DFT results

optB88-vdW//r²SCAN+rVV10 gives the reaction Mo(C6H6)* + H2 → Mo(H2)* + C6H6 (with the co-reactant's H-H bond parted) on amorphous Si3N4 with 4.3 NH2 and 4.3 NH per nm², carrying the product of Mo(C6H6)2 → Mo(C6H6)* + C6H6 (surface cell area 1.16 nm²) (remark: not checked against measurements; its edge-sharing tetrahedra may be unusually reactive; one patch of a glass that a learned potential made; the precursor's own reaction is doubtful; the slab has a lower form) a reaction energy (from the separated reactants to the separated products) of 2.40 eV.
rev-vdW-DF2 gives Ru(dmbd)(CO) adsorbed on Ru/Si-terminated CsCl-type RuSi(110) (dmbd: 2,3-dimethylbutadiene) a net Bader charge on the adsorbate of -0.26 e, a work function change on adsorption (one adsorbate per 0.97 nm²) of -0.95 eV and a highest harmonic wavenumber of the adsorbate of 3089 cm-1.
B3LYP-D4/C-PCM gives the first transition structure for scission of the In-O bond of In(OH)F(H2O)-OIn(OH)2(H2O), a molecular model of In2O3, by the F⁻ ion in water (3 further explicit waters, etchant at 1 mol/L, a path on which the metal first binds the new group; at this point: In-F forms) a In-O distance (bond to the leaving group) of 2.204 Å, a magnitude of the imaginary frequency of 95 cm-1, a In-F distance (forming bond) of 2.902 Å and an angle between the forming bond and the bond to the leaving group of 83 degrees.
r²SCAN + Boltzmann transport gives hexagonal molybdenum monophosphide (remark: this method missed its lab check) a phonon-limited resistivity at 373 K (along a) of 16.3 μΩ cm, a phonon-limited resistivity at 373 K (along c) of 12.1 μΩ cm and a phonon-limited resistivity at 373 K (averaged over directions) of 14.6 μΩ cm.
DFT-r2SCAN predicts that an In atom (with a share of the trapped electrons; neighbours O at 2.10, 2.13 and 2.27 Å; nearest metal In at 2.98 Å; 2.0 Å from the defect) at an O vacancy holding one H (charge -1; as H on metal; the missing O was bonded to 4 In; nearest metals In at 1.9 Å, In at 2.0 Å, In at 2.3 Å, In at 2.3 Å and Ga at 3.5 Å) in amorphous In-Ga-Zn oxide (In:Ga:Zn = 3:1:2) (remark: not checked against measurements; a learned potential made the glass; metals trap two of the electrons, and in HSE06 such forms are almost never as stable as charge +1; without the cell's charged background, about 0.2 eV higher per unit of positive charge; with the core hole its sign may differ) has an initial-state In 1s binding-energy shift (relative to its element's mean in the defect-free film) of 0.46 eV and an initial-state In 1s binding-energy shift (relative to the same atom without the defect) of 0.05 eV.
HSE06 on r²SCAN geometries predicts that an O atom (bonded to 1 In and 2 Zn; 2.93 Å from the defect) at an O vacancy holding one H (charge -1; as H on metal; the missing O was bonded to 2 In and 1 Zn; nearest metals In at 1.9 Å, Zn at 2.1 Å, In at 2.2 Å, In at 3.2 Å and Zn at 3.6 Å) in amorphous In-Zn oxide (In:Zn = 1:1) (remark: such values missed their lab check; a learned potential made the glass; the structure isn't a minimum in HSE06; it may ionize in a larger cell; metals trap two of the electrons, and in HSE06 such forms are almost never as stable as charge +1) has a quadrupole coupling C_Q of ¹⁷O of 4.52 MHz.
r²SCAN+rVV10 gives the removal of one surface atom as SnF4(g) on fluorinated rutile SnO2(110) slab (initially 4.7 terminal F nm⁻² and 4.7 μ-F nm⁻²) with 0.8 O nm⁻² exchanged for 2 F each (1.29 nm² supercell) (remark: not checked against measurements; a rebuilt layer, which a real surface needn't reach; an upper bound; sensitive to the slab's thickness) a removal energy (at the easiest site found, with any ligands taken from the surface) of 6.38 eV.
scalar-relativistic LDA gives a free pair of neutral strontium and indium atoms (head-on impact, CM-frame energies, lowest electronic state obtained) (remark: not checked against measurements) a distance of closest approach (at 1 eV) of 2.366 Å, a distance of closest approach (at 3 eV) of 2.149 Å, a distance of closest approach (at 10 eV) of 1.831 Å, a distance of closest approach (at 30 eV) of 1.519 Å, a distance of closest approach (at 100 eV) of 1.192 Å and a distance of closest approach (at 300 eV) of 0.930 Å.